As2 Cu1 Sn2 (space group R-3m) | r2SCAN | mass per unit volume 6.61 g cm⁻³ | energy relative to competing phases 127 meV/atom | cohesive energy (E_coh) 3.17 eV/atom | DOS at the Fermi level 0.37 per eV per atom
LiCrF4 (space group P2/c) | PBE | mass per unit volume 3.36 g cm⁻³ | cohesive energy (E_coh) 4.48 eV/atom
Co1 F4 (space group P3) | r²SCAN+U | mass per unit volume 2.78 g cm⁻³ | energy relative to competing phases 49 meV/atom
Bi2 Hg1 Na2 Tl3 (space group Cmmm) | r2SCAN | mass per unit volume 9.38 g cm⁻³ | energy relative to competing phases 59 meV/atom | cohesive energy (E_coh) 1.83 eV/atom | DOS at the Fermi level 0.45 per eV per atom
As1 Cl4 Tl1 (space group P-1) | r²SCAN+rVV10 | mass per unit volume 4.09 g cm⁻³ | energy relative to competing phases 39 meV/atom | cohesive energy (E_coh) 2.75 eV/atom
SmAu4Cd2 (space group I4/mmm) | r2SCAN | mass per unit volume 13.68 g cm⁻³ | energy relative to competing phases -32 meV/atom | DOS at the Fermi level 0.44 per eV per atom
Be1 N4 P2 (space group P21/m) | PBE | mass per unit volume 3.14 g cm⁻³ | energy relative to competing phases 147 meV/atom | cohesive energy (E_coh) 5.05 eV/atom
Cs2 Se5 (space group P212121), spin-paired calculation | r²SCAN+rVV10 | mass per unit volume 4.36 g cm⁻³ | cohesive energy (E_coh) 2.86 eV/atom
Ba1 Na1 Pb6 (space group P4/mmm) | r²SCAN+rVV10 | mass per unit volume 9.50 g cm⁻³ | energy relative to competing phases 28 meV/atom | cohesive energy (E_coh) 3.05 eV/atom | DOS at the Fermi level 0.50 per eV per atom
In1 S1 (space group Pccn) | PBE | mass per unit volume 4.32 g cm⁻³ | cohesive energy (E_coh) 3.21 eV/atom [expt.: In1 S1 (Pnnm): density = 5.18 g/cm³]
Br4 Hg1 Tl2 (space group Fd-3m) | r²SCAN+rVV10 | mass per unit volume 5.91 g cm⁻³ | energy relative to competing phases 89 meV/atom | cohesive energy (E_coh) 2.33 eV/atom
Cs2 F5 Mn1 (space group C2) | r²SCAN+U+rVV10 | mass per unit volume 4.70 g cm⁻³ | energy relative to competing phases 8 meV/atom
Ag2 O6 Os1 Ru1 (space group Imma) | r2SCAN | mass per unit volume 7.70 g cm⁻³ | cohesive energy (E_coh) 4.51 eV/atom | DOS at the Fermi level 0.211 per eV per atom
Mn1 P1 Ti1 (space group Pnma) | PBE | mass per unit volume 5.78 g cm⁻³ | energy relative to competing phases 8 meV/atom | cohesive energy (E_coh) 5.25 eV/atom | DOS at the Fermi level 0.53 per eV per atom
B2 Ca1 Li4 O6 (space group Pnnm) | r2SCAN | mass per unit volume 2.40 g cm⁻³ | energy relative to competing phases -5 meV/atom | cohesive energy (E_coh) 5.54 eV/atom
Lu3 Mo1 Sm3 Te2 (space group Pnma) | r2SCAN | mass per unit volume 8.87 g cm⁻³ | energy relative to competing phases 157 meV/atom | DOS at the Fermi level 0.71 per eV per atom
B2 Be1 Mn2 (space group P4/mbm) | r2SCAN | mass per unit volume 6.10 g cm⁻³ | energy relative to competing phases -14 meV/atom | cohesive energy (E_coh) 4.93 eV/atom | DOS at the Fermi level 0.04 per eV per atom
Br1 I1 Mg1 (space group I4122) | r2SCAN | mass per unit volume 2.93 g cm⁻³ | energy relative to competing phases 102 meV/atom | cohesive energy (E_coh) 2.80 eV/atom
Nb1 P1 Zr1 (space group P63mc) | r2SCAN | mass per unit volume 6.23 g cm⁻³ | cohesive energy (E_coh) 5.88 eV/atom | DOS at the Fermi level 0.295 per eV per atom
Be1 Ce1 Ir1 (space group P4/nmm) | r2SCAN | mass per unit volume 10.42 g cm⁻³ | energy relative to competing phases 63 meV/atom | cohesive energy (E_coh) 5.55 eV/atom | DOS at the Fermi level 1.20 per eV per atom
Ag1 Ge1 Sc1 (space group P-62m) | r2SCAN | mass per unit volume 6.79 g cm⁻³ | energy relative to competing phases -5 meV/atom | cohesive energy (E_coh) 4.19 eV/atom | DOS at the Fermi level 0.15 per eV per atom
Al1 O4 V1 (space group P-1), spin-paired calculation | r2SCAN | mass per unit volume 4.25 g cm⁻³ | cohesive energy (E_coh) 6.07 eV/atom
ScCo (space group Pm-3m) | PBE | mass per unit volume 5.66 g cm⁻³ | cohesive energy (E_coh) 4.93 eV/atom | DOS at the Fermi level 0.30 per eV per atom
La2 Mn2 N1 O5 (space group C2) | r2SCAN | mass per unit volume 6.90 g cm⁻³ | energy relative to competing phases 49 meV/atom | cohesive energy (E_coh) 5.98 eV/atom | DOS at the Fermi level 0.08 per eV per atom
Mo1 S8 Ta3 (space group R3m) | r²SCAN+rVV10 | mass per unit volume 6.47 g cm⁻³ | cohesive energy (E_coh) 5.78 eV/atom | DOS at the Fermi level 0.382 per eV per atom
Au1 Cs2 O4 Rh1 (space group Amm2) | r2SCAN | mass per unit volume 5.32 g cm⁻³ | cohesive energy (E_coh) 3.67 eV/atom
As1 Ba1 F1 Zn1 (space group P4/nmm) | r²SCAN+rVV10 | mass per unit volume 5.85 g cm⁻³ | energy relative to competing phases -30 meV/atom | cohesive energy (E_coh) 4.11 eV/atom
Ir1 P3 Si3 (space group Cm) | PBE | mass per unit volume 5.18 g cm⁻³ | energy relative to competing phases -94 meV/atom | cohesive energy (E_coh) 4.97 eV/atom
AgAu2I3 (space group C2/m) | r²SCAN+rVV10 | mass per unit volume 7.73 g cm⁻³ | energy relative to competing phases 6 meV/atom | cohesive energy (E_coh) 2.64 eV/atom
SrLaH6 (space group R-3m) | r2SCAN | mass per unit volume 4.20 g cm⁻³ | energy relative to competing phases 140 meV/atom | cohesive energy (E_coh) 2.92 eV/atom | DOS at the Fermi level 0.11 per eV per atom
Er1 Li1 O2 (space group I4/mcm) | r2SCAN | mass per unit volume 8.56 g cm⁻³ | energy relative to competing phases 467 meV/atom
Cu6SnWS8 (space group F-43m) | r2SCAN | mass per unit volume 4.66 g cm⁻³ | energy relative to competing phases 136 meV/atom | cohesive energy (E_coh) 3.99 eV/atom [expt.: density = 4.88 g/cm³ (kiddcreekite, calculated from X-ray cell)]